{"formula": "ordered AlP₀.₅As₀.₅", "sg": "P3m1, No. 156", "case": "Cd substituting for Al (site 4 of 6), site fraction 1/24", "xc": "optB86b-vdW", "remark": "doubtful", "net spin moment of the cell [μB]": 0.480, "largest spin moment on one atom [μB]": 0.039}
{"formula": "silicon-XII", "case": "neutral single vacancy (site 2 of 2), biaxial ε∥ = -1% on (0001), 32 atoms/cell", "xc": "TPSS", "calculated gap between filled and empty levels [eV]": 0.000}
{"formula": "ZrGeSi4N8", "sg": "Pm", "xc": "LDA", "mean electron effective mass [m_e]": 0.77}
{"formula": "O₄SnTi", "sg": "Pmn2₁, No. 31", "case": "(1 0 0)-oriented surface, 4.6 Å thick film", "xc": "GGA-PBEsol", "ionization energy [eV]": 6.07}
{"formula": "delafossite PdCoO2", "sg": "R-3m", "case": "(11-20) surface, 8.4 Å film", "xc": "GGA-PBEsol", "density of states within about 0.2 eV of the Fermi level [states/eV per atom]": 0.478}
{"formula": "GaIn₂S₄", "sg": "P3m1, No. 156", "case": "neutral S vacancy (next to 3 In), calculated in a cell of 28 atoms", "xc": "LDA", "density of states within about 0.4 eV of the Fermi level [states/eV per atom]": 0.258}
{"formula": "In", "sg": "I4/mmm", "case": "(101) surface, 8.3 Å film", "xc": "PET-OMat-S (machine-learned potential)", "surface energy [J/m2]": 0.23, "measured": "In (I4/mmm): mean surface energy = 0.674 J/m² (high temperature, near melting point)"}
{"formula": "MoO₆Re", "sg": "P4/mmm, No. 123", "xc": "GGA-PBEsol", "lattice constant a [Å]": 3.764, "lattice constant c [Å]": 7.545, "density [g/cm³]": 5.874, "mean distance to the nearest neighbour [Å]": 1.869, "mean distance from Mo to its 6 nearest neighbours [Å]": 1.896}
{"formula": "Al₂As₅Ga₂In", "sg": "Imm2, No. 44", "case": "Fe substituting for Ga (site 2 of 2), site fraction 1/6", "xc": "revTPSS", "remark": "doubtful: the moment doesn't fit the electron count, so bands are partly filled on this k-mesh", "net spin moment of the cell [μB]": 4.875, "largest spin moment on one atom [μB]": 3.390}
{"formula": "N₃TaV₂", "sg": "P6̄m2, No. 187", "case": "O substituting for N (next to 6 V), 16.7% O-doped", "xc": "LDA", "lattice constant a [Å]": 2.790, "lattice constant c [Å]": 8.093, "mean distance from the doped site to its 6 nearest neighbours [Å]": 2.094, "change in volume per atom [%]": 0.613}
{"formula": "L10 NiFe", "sg": "P4/mmm", "case": "(101) surface, 4.1 Å film", "xc": "MACE-MPA-0 (machine-learned potential)", "surface energy [J/m2]": 1.87}
{"formula": "ordered HgSe₀.₅Te₀.₅", "sg": "R3m, No. 160", "case": "In substituting for Hg (next to 3 Se and 1 Te), site fraction 1/14", "xc": "GGA-PBEsol", "substitution energy [eV]": -0.36}
{"formula": "Al₆LaY", "sg": "P6̄m2, No. 187", "case": "neutral Al vacancy (site 1 of 2), calculated in a cell of 48 atoms", "xc": "GGA-PBEsol", "density of states within about 0.4 eV of the Fermi level [states/eV per atom]": 0.395}
{"formula": "ordered CoGe₀.₂₅Si₀.₇₅", "sg": "R3, No. 146", "case": "neutral Co vacancy (next to 6 Co, 1 Ge and 6 Si), relative to the pure elements, supercell of 32 atoms", "xc": "MACE-MPA-0+D3(BJ) (machine-learned potential)", "formation energy [eV]": 1.86}
{"formula": "AgC₄Li₃Mg₂O₁₂", "sg": "P1, No. 1", "xc": "GGA-PBEsol", "mean distance from Li to its 3 nearest neighbours [Å]": 1.978}
{"formula": "In3GaAl2N6", "sg": "P3m1", "case": "neutral Ga-on-Al antisite (site 2 of 2), 36-atom cell, from the pure elements", "xc": "PET-OMat-S (machine-learned potential)", "formation energy [eV]": 1.65}
{"formula": "AlNb₄Te₈", "sg": "F4̄3m, No. 216", "xc": "GGA-PBE", "lattice constant a [Å]": 11.27, "density [g/cm³]": 6.583, "mean distance to the nearest neighbour [Å]": 2.710, "shortest distance between two atoms [Å]": 2.666}
{"formula": "t-tellurium", "case": "(101̄1)-oriented surface, 17.9 Å thick film", "xc": "PBE+D3(BJ)", "work function [eV]": 5.15, "measured": "Te (A8, P3121): work function = 4.76 eV (photoelectric)"}
{"formula": "vacancy-ordered double perovskite Cs2PbCl6", "sg": "Fm-3m", "case": "(111) surface, 18.8 Å film", "xc": "PBE0@PBE", "electron affinity [eV]": 5.03}
{"formula": "GeSSe₅Sn₂", "sg": "Cm, No. 8", "xc": "r²SCAN", "hole mass (harmonic mean over directions) [m_e]": 0.821}
{"formula": "HfMoN₂", "sg": "P6̄m2, No. 187", "case": "B substituting for N, site fraction 1/18", "xc": "LDA", "remark": "doubtful: it includes the strain energy of another functional's geometry", "substitution energy [eV]": 2.33}
{"formula": "Na₃YCl₆ (sodium yttrium chloride)", "sg": "R3̄, No. 148", "case": "(112̄0)-oriented surface, 7.0 Å thick film", "xc": "r²SCAN", "electron affinity [eV]": 2.10}
{"formula": "Cu₃InO₂", "sg": "R3̄m, No. 166", "case": "(0001)-oriented surface, 16.2 Å thick film", "xc": "GGA-PBEsol", "calculated band gap [eV]": 0.00}
{"formula": "AlAsW", "sg": "I4mm, No. 107", "case": "(1 1 0)-oriented surface, 11.6 Å thick film", "xc": "optB88-vdW", "remark": "doubtful: it includes the strain energy of another functional's geometry", "surface energy [J/m2]": 1.86}
{"formula": "Ti4AlCN2", "sg": "P3m1", "xc": "PET-OMat-S (machine-learned potential)", "bulk modulus [GPa]": 183}
{"formula": "B₂NP", "sg": "R3m, No. 160", "case": "Ge substituting for B (next to 1 N), site fraction 1/26", "xc": "GGA-PBE", "remark": "doubtful: it includes the strain energy of another functional's geometry", "substitution energy [eV]": 5.77}
{"formula": "ordered GeSe₀.₇₅S₀.₂₅", "case": "nanosheet", "xc": "LDA", "mean distance to the nearest neighbour [Å]": 2.460, "height between the outermost atoms [Å]": 2.642, "lattice constant a [Å]": 7.742, "lattice constant b [Å]": 7.983, "mean distance from Se to its 5 nearest neighbours [Å]": 2.731, "mean distance from S to its 5 nearest neighbours [Å]": 2.700}
{"formula": "Hf₂S₆Zr", "sg": "C2/m, No. 12", "case": "nanosheet, 2-layer slab", "xc": "LDA", "calculated band gap [eV]": 0.96}
{"formula": "HfTiMo2Si4", "sg": "Pm", "case": "neutral N interstitial, 32-atom cell, from the pure elements", "xc": "r²SCAN", "remark": "doubtful", "formation energy [eV]": 0.52}
{"formula": "O₈SiSnZr₂", "sg": "P1̄, No. 2", "xc": "GGA-PBEsol", "hole mass (harmonic mean over directions) [m_e]": 2.176, "shear modulus (Hill average) [GPa]": 103.6, "Young's modulus (Hill average) [GPa]": 267.7, "highest zone-centre vibration of the computed cell [cm⁻¹]": 785.5}
{"formula": "NbPBr", "sg": "P-6m2", "case": "neutral P-on-Nb antisite (next to 6 P), under -0.75% of biaxial strain in the (0001) plane, 24-atom cell", "xc": "PBE+D3(BJ)", "mean outward shift of the defect site's first shell of neighbours [Å]": 0.514, "largest shift of a host atom [Å]": 0.542}
{"formula": "ordered Sn₀.₅Si₀.₅C", "sg": "Imm2, No. 44", "xc": "GGA-PBE", "formation energy [eV/atom]": 0.73}